DFT results

According to r²SCAN+D3(BJ), Re₂W₂S₇Se (#156) has an atomic volume of 18 A^3/atom.

According to AFQMC, antifluorite magnesium methanide has an atomic volume of 13 A^3/atom.